Relaxed structures from a DFT study of As on Ga's site near the interface of Al2O3 on As-terminated GaAs(001)

They can include metastable forms and reference structures, such as a clean host or a free molecule. Learned potentials proposed many of the starting structures, and made any amorphous part.

A periodic cell (Al112As113Ga95H8O156), relaxed in HSE06:
484
Lattice="11.3358 11.3358 0 -11.3358 11.3358 0 -0.0883 -0.3394 31.3893" pbc="T T T"
As -1.707 3.471 0.032
As -1.647 14.746 0.002
As 1.106 6.533 0.258
As -3.792 7.335 0.311
As -7.716 14.897 0.289
As 3.619 14.864 0.258
As 1.141 17.865 0.254
As -10.467 11.748 0.362
As 0.9 11.714 0.361
H 0.049 5.465 0.51
H 0.071 16.807 0.493
As -0.982 21.346 0.481
As -1.006 10.028 0.552
As 4.878 10.117 0.746
As -6.472 10.168 0.737
As -4.77 11.945 0.906
As 6.576 11.911 0.932
Ga -2.58 16.664 1.241
Ga -2.763 5.29 1.379
Ga -0.169 2.527 1.61
Ga -0.133 13.853 1.618
Ga 2.697 5.316 1.689
Ga 5.369 14.034 1.733
Ga -5.946 14.05 1.743
Ga 2.72 16.628 1.688
Ga 0.013 8.068 1.8
As 5.903 8.11 1.808
Ga 0.066 19.438 1.775
Ga -5.434 8.193 1.876
Ga -8.572 11.048 1.863
Ga 2.721 11.001 1.915
Ga 8.611 10.91 2.011
Ga -2.759 10.963 2.064
As -4.237 15.409 2.906
As 7.068 15.313 2.989
As 4.245 18.089 3.046
As -1.513 6.684 3.118
As 4.176 6.831 3.135
As 1.335 15.202 3.147
As -1.467 18.031 3.073
As 1.319 3.878 3.156
As 1.461 20.84 3.233
As 1.39 9.491 3.271
As -7.205 12.53 3.267
As -1.405 12.526 3.284
As 4.11 12.51 3.257
As 9.929 12.481 3.279
As 7.111 9.516 3.409
As -4.189 9.561 3.444
Ga -2.943 13.975 4.527
Ga -5.662 16.684 4.483
Ga 5.65 16.672 4.498
Ga -0.084 5.303 4.563
Ga -0.033 11.002 4.646
Ga 5.556 11.05 4.647
Ga -5.732 11.064 4.649
Ga 8.399 13.903 4.56
Ga -0.058 16.644 4.55
Ga 2.878 19.427 4.614
Ga 0.01 22.308 4.617
Ga -2.794 8.06 4.716
Ga 2.795 8.135 4.704
Ga -8.626 13.891 4.677
Ga 2.704 13.888 4.688
Ga -2.79 19.336 4.685
As -1.498 3.922 6.024
As -4.311 6.694 6.045
As 1.356 6.687 6.031
As -7.116 9.582 6.033
As 7.041 12.442 6.007
As -4.285 12.499 5.998
As -7.115 15.316 5.977
As -1.487 15.284 6.016
As 4.225 15.293 5.994
As 1.396 18.037 5.989
As -1.425 20.886 6.017
As -1.416 9.563 6.066
As 4.204 9.588 6.069
As -9.969 12.402 6.073
As 1.363 12.405 6.085
As -4.309 18.026 6.053
Ga -0.076 2.488 7.449
Ga -5.695 8.171 7.449
Ga -2.873 11.026 7.421
Ga 8.472 10.992 7.423
Ga -5.717 13.885 7.422
Ga 5.615 13.861 7.431
Ga 0.002 19.47 7.426
Ga -2.89 5.31 7.481
Ga 2.805 5.332 7.466
Ga -0.009 8.144 7.469
Ga 5.642 8.166 7.463
Ga -8.532 10.989 7.476
Ga 2.792 11.005 7.506
Ga -0.081 13.838 7.451
Ga -2.877 16.649 7.489
Ga 2.805 16.668 7.458
As -7.105 12.443 8.85
As 1.371 3.896 8.86
As -1.455 6.745 8.865
As 4.212 6.766 8.881
As -4.278 9.598 8.854
As 1.385 9.555 8.893
As 7.062 9.587 8.866
As -1.471 12.418 8.882
As 4.23 12.441 8.874
As 9.865 12.403 8.876
As -4.304 15.246 8.891
As 1.37 15.241 8.86
As 7.03 15.234 8.887
As -1.441 18.09 8.856
As 4.214 18.103 8.871
As 1.382 20.889 8.867
Ga -0.05 5.318 10.284
Ga -2.865 8.168 10.284
Ga 2.8 8.164 10.33
Ga -5.679 11.037 10.281
Ga -0.053 10.968 10.289
Ga 5.66 11.03 10.293
Ga -8.536 13.83 10.291
Ga -2.889 13.83 10.313
Ga 2.796 13.839 10.299
Ga 8.448 13.821 10.308
Ga -5.697 16.694 10.299
Ga -0.048 16.659 10.285
Ga 5.635 16.691 10.29
Ga -2.854 19.496 10.29
Ga 2.796 19.5 10.314
Ga -0.048 22.294 10.282
As -1.506 3.948 11.709
As -4.261 6.746 11.72
As 1.375 6.711 11.715
As -7.11 9.622 11.68
As -1.482 9.571 11.73
As 4.23 9.619 11.693
As -9.954 12.375 11.669
As 1.379 12.382 11.675
As -7.115 15.281 11.697
As -1.506 15.292 11.712
As 4.221 15.286 11.7
As -4.255 18.081 11.726
As 1.377 18.052 11.713
As -1.476 20.905 11.732
As -4.263 12.409 11.754
As 7.077 12.406 11.758
Ga -0.094 2.452 13.014
Ga -0.097 13.795 13.018
Ga -0.089 8.093 13.109
Ga -5.659 8.232 13.071
Ga 5.682 8.229 13.079
Ga -8.51 11.018 13.14
Ga 2.823 11.02 13.142
Ga -5.658 13.91 13.111
Ga 5.677 13.91 13.109
Ga -0.084 19.429 13.114
Ga -2.9 5.336 13.242
Ga 2.798 5.316 13.163
Ga -2.855 10.987 13.222
Ga 8.485 10.982 13.226
Ga -2.898 16.672 13.25
Ga 2.797 16.658 13.164
As 1.353 3.775 14.432
As 1.353 15.117 14.435
As 4.292 6.817 14.492
As 1.366 9.508 14.454
As -7.091 12.534 14.491
As 4.244 12.535 14.491
As 4.29 18.157 14.491
As 1.373 20.843 14.457
As 7.028 9.547 14.629
As -4.312 9.552 14.623
As -1.395 12.434 14.552
As 9.946 12.429 14.553
As -1.445 6.738 14.665
As -4.305 15.23 14.692
As 7.03 15.229 14.688
As -1.441 18.074 14.67
Ga -0.12 5.044 15.9
Ga 2.822 8.184 15.895
Ga 0.098 10.976 15.918
Ga -5.683 11.149 15.919
Ga 5.647 11.142 15.915
Ga -0.119 16.381 15.908
Ga 2.827 19.523 15.903
Ga 0.105 22.309 15.921
Ga -8.551 13.841 16
Ga 2.783 13.843 15.997
Ga -5.848 16.66 16.031
Ga 5.486 16.661 16.024
Ga -2.806 8.236 16.134
Ga -2.806 13.774 16.105
Ga 8.53 13.771 16.099
Ga -2.803 19.566 16.141
As 1.92 6.079 16.982
As 1.923 17.416 16.989
As 3.674 10.21 17.148
As -7.653 10.213 17.155
As -1.799 10.187 17.153
As 9.545 10.18 17.154
As 3.672 4.378 17.432
As -9.472 11.939 17.405
As 1.859 11.941 17.399
As 3.676 15.713 17.43
As -1.204 3.594 17.507
As -4.28 6.682 17.512
As -1.199 14.927 17.514
As -4.268 18.005 17.521
As -4.306 12.37 17.567
As 7.028 12.363 17.558
H 5.936 13.446 17.748
H -5.401 13.453 17.751
H 1.459 6.36 18.391
H 1.47 17.694 18.402
Al -2.628 5.208 18.592
Al -2.618 16.536 18.617
Al -1.311 9.851 19.421
Al -1.304 21.173 19.42
Al -7.104 10.258 19.506
Al 4.224 10.255 19.498
O -1.591 6.11 19.695
Al -4.948 7.388 19.729
Al 6.392 7.386 19.731
O -1.588 17.44 19.724
O -0.449 8.338 19.946
O -6.284 8.719 20.004
O 5.048 8.717 19.994
O -0.443 19.666 19.958
O -2.939 10.135 20.129
O 8.4 10.13 20.114
O -6.032 11.618 20.105
O 5.293 11.618 20.085
O -3.146 4.338 20.151
O 2.218 7.468 20.239
O -8.77 10.296 20.182
O 2.558 10.295 20.176
O -3.135 15.666 20.177
Al -4.069 11.469 20.302
Al 7.269 11.467 20.268
O -8.602 13.313 20.281
O 2.716 13.316 20.277
O 2.224 18.808 20.253
Al 1.177 9.063 20.398
O 0.056 10.649 20.429
Al -9.853 11.897 20.427
Al 1.47 11.899 20.436
O 5.477 14.576 20.421
Al 1.18 20.4 20.405
O 0.061 21.984 20.422
O 5.124 6.25 20.462
O -6.214 6.251 20.461
O -5.847 14.579 20.452
O 0.266 1.955 20.606
O 0.367 4.622 20.633
O -3.081 12.939 20.594
O 8.262 12.939 20.551
Al -6.887 13.126 20.597
Al 4.436 13.124 20.576
O 0.25 13.293 20.644
Al -7.401 7.545 20.71
Al 3.93 7.542 20.695
O 0.357 15.958 20.653
O 2.852 4.666 20.838
Al 1.559 5.89 20.82
O -3.595 7.745 20.79
O 7.747 7.745 20.788
Al 7.25 14.402 20.806
O 2.844 16.006 20.828
Al 1.551 17.231 20.827
Al -1.441 4.759 20.923
Al -1.747 7.421 20.915
Al -4.078 14.409 20.857
Al -1.743 18.754 20.94
Al 1.538 3.252 20.963
Al 1.53 14.593 20.971
Al -1.447 16.094 20.964
Al 4.594 16.024 21.142
Al 4.602 4.693 21.163
Al -1.347 1.664 21.28
Al -1.36 13.005 21.332
Al 7.871 9.247 21.842
Al -3.464 9.239 21.859
O -1.639 3.27 22.058
O -1.734 8.896 22.142
O -4.129 10.918 22.127
O 7.205 10.929 22.097
O -1.653 14.61 22.114
O -1.733 20.249 22.144
O -1.588 6.056 22.172
O 1.053 9.034 22.171
O -1.594 17.392 22.206
O 1.055 20.379 22.177
O 1.783 11.949 22.296
O -9.561 11.954 22.296
O 4.402 13.036 22.345
O -7.566 7.724 22.443
O 3.758 7.72 22.425
Al -0.407 10.11 22.387
O -6.931 13.036 22.365
Al -0.401 21.468 22.384
O 1.339 6.352 22.533
O -1.192 11.725 22.515
O 10.154 11.753 22.495
O 1.334 17.697 22.537
O 7.017 14.239 22.581
O -4.318 14.258 22.631
O 1.473 3.426 22.908
O 4.143 10.241 22.936
O 1.485 14.776 22.913
O 4.861 15.849 22.856
O -6.47 15.867 22.875
Al 2.075 7.905 23.019
O -7.186 10.246 22.952
Al -7.928 11.727 23.033
Al 3.418 11.725 23.025
Al 2.078 19.247 23.021
O 6.673 8.525 23.134
O -4.65 8.52 23.164
Al -6.39 8.814 23.272
Al 4.934 8.807 23.251
Al -2.762 3.065 23.407
Al 5.456 13.948 23.434
Al -5.885 13.95 23.463
Al -2.772 14.421 23.484
Al 1.333 1.781 23.595
Al 1.361 13.128 23.581
Al 1.328 5.042 23.724
Al 7.526 11.572 23.722
Al 1.307 16.391 23.739
Al -3.812 11.564 23.755
Al -1.786 5.93 23.897
Al -1.784 17.256 23.94
O -0.134 10.303 24.192
O -2.686 12.879 24.244
O 8.643 12.894 24.225
O -0.114 21.683 24.182
O 6.023 12.264 24.348
O -2.838 4.511 24.357
O -5.312 12.271 24.373
O -2.583 18.722 24.444
O -2.566 7.388 24.454
O 8.678 10.43 24.514
Al -1.281 11.731 24.529
Al 10.048 11.748 24.537
O -8.598 12.456 24.508
O 2.759 12.461 24.501
O -2.832 15.857 24.453
Al 4.634 5.054 24.616
O 2.778 5.584 24.607
O -2.674 10.409 24.561
O -0.02 13.111 24.61
Al 4.616 16.383 24.591
O 2.782 16.932 24.587
O -0.031 1.784 24.655
O -0.229 5.352 24.654
O 2.065 8.47 24.674
O -0.225 16.701 24.685
O 2.078 19.829 24.669
Al -4.582 7.666 24.814
Al 6.746 7.662 24.775
O -6.392 8.246 24.941
O 4.918 8.224 24.91
O 4.987 14.65 24.949
O -5.039 5.935 25.015
O -6.402 14.645 24.962
O -5.035 17.274 25.039
Al -2.199 8.885 25.331
Al -2.21 20.235 25.287
Al 0.79 9.509 25.4
Al 0.791 20.862 25.388
Al -3.828 4.891 25.826
Al -7.841 8.996 25.805
Al 3.496 8.985 25.8
O 4.266 10.578 25.949
O -7.087 10.592 25.951
Al -5.722 11.693 25.998
Al 5.623 11.691 25.979
Al -3.797 16.32 25.961
O 7.541 8.61 26.142
Al -8.479 11.87 26.191
Al 2.875 11.865 26.184
O -0.596 20.077 26.242
O -3.74 8.508 26.26
O -0.59 8.736 26.294
Al -0.035 1.939 26.45
Al 2.751 6.015 26.39
O -9.42 10.337 26.406
O 1.932 10.329 26.391
Al -0.006 13.3 26.383
Al 2.753 17.352 26.373
O 4.168 5.029 26.51
Al -0.505 5.099 26.482
O -1.011 11.825 26.499
O 10.271 11.816 26.523
O 4.173 16.365 26.476
O -2.335 5.604 26.599
Al -0.534 16.466 26.565
Al -6.576 14.714 26.735
Al 4.76 14.713 26.724
O -2.296 17.012 26.708
O 1.705 1.844 26.836
O -6.868 12.841 26.842
O 4.474 12.834 26.826
O 1.718 13.173 26.822
O -4.351 11.366 26.926
O 6.989 11.401 26.924
O -0.718 3.45 26.983
O 1.148 5.593 26.957
O 3.189 7.668 26.973
O -0.699 14.775 26.963
O -4.769 15.156 26.968
O 6.577 15.173 26.96
O 1.171 16.915 26.953
O 3.181 19.006 26.959
Al 7.64 8.351 27.839
Al -3.597 8.394 27.983
Al -0.195 8.665 28.106
O -4.129 18.014 28.109
Al -0.246 19.977 28.06
Al -0.983 11.621 28.264
Al 10.278 11.581 28.298
Al -2.491 5.643 28.374
O -7.578 14.459 28.437
O 3.853 14.485 28.411
O -3.893 6.733 28.493
O -1.993 19.878 28.475
Al 1.748 2.341 28.568
O -0.775 5.507 28.646
O -1.903 8.589 28.618
Al -4.384 11.444 28.637
Al 6.956 11.459 28.633
Al 1.687 13.64 28.569
O -0.726 16.789 28.624
Al -2.503 17.108 28.63
O -0.167 1.724 28.703
O 1.065 7.603 28.687
O 0.231 10.318 28.664
Al -6.874 12.712 28.734
Al 4.477 12.733 28.732
O -0.123 13.078 28.719
Al -4.468 14.88 28.721
Al 6.824 14.905 28.73
O 1.031 18.931 28.653
Al 2.946 19.032 28.746
O 0.168 21.624 28.658
Al 2.983 7.683 28.772
O -2.802 15.339 28.841
O -2.841 4.015 28.877
Al 1.057 5.711 28.876
Al 1.075 17.032 28.867
Al -0.795 3.51 29.028
O -6.187 11.075 28.998
O 5.169 11.105 29.046
O -5.08 13.242 28.982
O 6.277 13.255 28.985
Al -0.804 14.874 28.987
O 1.053 3.862 29.135
O 2.909 5.863 29.063
O 6.992 9.419 29.134
O 8.756 11.197 29.137
O -2.511 11.33 29.101
O -8.667 12.202 29.072
O 2.69 12.218 29.063
O 1.103 15.193 29.134
O 2.929 17.225 29.065
O -4.199 9.525 29.214
O 4.824 7.708 29.347
O -6.495 7.79 29.294
O -8.41 9.411 29.375
O 3.019 9.413 29.367
O -5.651 16.142 29.414
O 5.689 16.201 29.412
Al -9.607 10.725 29.525
Al 1.81 10.712 29.528
Al 3.925 4.473 29.626
Al 6.166 6.527 29.569
Al 3.928 15.819 29.61
Al -5.219 6.581 29.734
Al -6.606 9.538 29.739
Al 4.89 9.481 29.688
Al 8.706 9.481 29.939
Al -2.518 9.716 29.945
H -4.478 11.775 30.842
H 6.845 11.676 30.859
As -3.177 18.148 30.939
